| Crystal | Symmetry | Case | Functional | Remark | E$_{surf}$ [J m⁻²] | measured |
|---|---|---|---|---|---|---|
| Ca2PtAu | Amm2 | (010) surface, 7.8 Å film | LDA | doubtful: it includes the strain energy of another functional's geometry | 1.02 | - |
| La1 Ni1 P2 V1(100) slab | I$\bar{4}$m2 | film 3.8 angstroms in thickness | r²SCAN | - | 1.19 | - |
| In4 Pd1 Zn1(101) slab | P4/mmm | film 14.8 angstroms in thickness | r2SCAN+SOC | doubtful: it includes the strain energy of another functional's geometry | 0.72 | - |
| Ge1 Ir1 Zn2(0001) slab | P6$_{3}$/mmc | film 4.1 angstroms in thickness | HISS | doubtful: it includes the strain energy of another functional's geometry | 1.32 | - |
| C1 Ge1 Si2(100) slab | C2 | film 6.9 angstroms in thickness | MACE-MPA-0 (machine-learned potential) | - | 0.95 | - |
| Co1 Fe2 Ni1(11$\bar{2}$0) slab | R3m | film 4.9 angstroms in thickness | HSE06 | doubtful: it includes the strain energy of another functional's geometry | 1.75 | - |
| Co1 Pt3(110) slab | Pmmm | film 6.6 angstroms in thickness | MEAM (force field) | - | 1.81 | - |
| Hf2 N7 Nb3 Zr2(100) slab | C2/m | film 9.9 angstroms in thickness | optB88-vdW | doubtful: it includes the strain energy of another functional's geometry | 2.28 | - |
| Al4 Mg2 Sr3(010) slab | C2/m | film 7.2 angstroms in thickness | SevenNet-0 (machine-learned potential) | - | 0.55 | - |
| B1 Mg3 N3(110) slab | P4/mmm | film 10.9 angstroms in thickness | HSE06 | - | 0.76 | - |
| rocksalt NaCl(001) slab | - | film 14.0 angstroms in thickness | PET-OMAD-S (machine-learned potential) | - | 0.17 | surface energy 0.3 J/m² ((001) face, extrapolated to 0 K, cleavage or contact angle) |
| Co3 Ni1(11$\bar{2}$0) slab | R$\bar{3}$m | film 3.7 angstroms in thickness | vdW-DF-C09 | doubtful: it includes the strain energy of another functional's geometry | 3.30 | - |
| P1 Pd1 Ru1(110) slab | F$\bar{4}$3m | film 3.9 angstroms in thickness | HSE06 | doubtful: it includes the strain energy of another functional's geometry | 1.67 | - |
| InAl4P2As3 | Cm | (010) surface, 8.0 Å film | PET-OMat-S (machine-learned potential) | - | 0.70 | - |
| Nb2 Rh1(101) slab | I4/mcm | film 10.0 angstroms in thickness | HSE06 | doubtful: it includes the strain energy of another functional's geometry | 2.58 | - |
| Al1 Ga3 Pt2 Sc2(010) slab | Cm | film 10.5 angstroms in thickness | r²SCAN | - | 1.68 | - |
| ordered Zr$_{0.5}$Ti$_{0.5}$Si$_{2}$(100) slab | Pmma | film 10.8 angstroms in thickness | r²SCAN | - | 1.57 | - |
| H1 Hf1 N1(110) slab | F$\bar{4}$3m | film 8.7 angstroms in thickness | sX-LDA | doubtful: it includes the strain energy of another functional's geometry | 1.75 | - |
| Cr1 Ir1 Ti1 Zn1(110) slab | F$\bar{4}$3m | film 8.5 angstroms in thickness | MACE-MPA-0 (machine-learned potential) | - | 1.88 | - |
| O1 Sc1 Ti1(110) slab | P4/nmm | film 6.6 angstroms in thickness | HSE06 | doubtful: it includes the strain energy of another functional's geometry | 1.44 | - |
| P1 Ru1 Se1(010) slab | P2$_{1}$/c | film 8.9 angstroms in thickness | HSE06 | doubtful: it includes the strain energy of another functional's geometry | 1.31 | - |
| Co2 Cr1 Fe1(100) slab | I$\bar{4}$m2 | film 5.2 angstroms in thickness | MACE-MPA-0 (machine-learned potential) | - | 2.57 | - |
| cubic Ca2Sn | Fm-3m | (110) surface, 10.6 Å film | r²SCAN | - | 0.68 | - |
| F6 Fr1 Mn1 Rb1(110) slab | F$\bar{4}$3m | film 9.4 angstroms in thickness | HSE06 | - | 0.13 | - |
| ordered PbS$_{0.6}$Se$_{0.4}$(110) slab | I4/mmm | film 9.0 angstroms in thickness | rev-vdW-DF2 | doubtful: it includes the strain energy of another functional's geometry | 0.41 | - |
| Ir5 Rh4(100) slab | I4/mmm | film 12.1 angstroms in thickness | r²SCAN | - | 2.79 | - |
| 3R-AgAlO$_{2}$(10$\bar{1}$0) slab | - | film 6.7 angstroms in thickness | r2SCAN+rVV10 | doubtful: it includes the strain energy of another functional's geometry | 2.86 | - |
| Cr1 Pd4(110) slab | I4/m | film 12.9 angstroms in thickness | HSE06 | not the ground state; doubtful: it includes the strain energy of another functional's geometry | 1.48 | - |
| Ag1 Ga1 Sc1(100) slab | Immm | film 6.7 angstroms in thickness | HSE06 | doubtful: it includes the strain energy of another functional's geometry | 1.43 | - |
| α-Ga2O3 | R-3c | (0001) surface, 6.7 Å film | GGA-PBEsol | - | 1.02 | - |
| H2 Pd1 Rb2(001) slab | I4/mmm | film 12.7 angstroms in thickness | r2SCAN+rVV10+SOC | - | 0.17 | - |
| In1 Ir4 Sc5(110) slab | P4/mmm | film 8.8 angstroms in thickness | r²SCAN | - | 1.79 | - |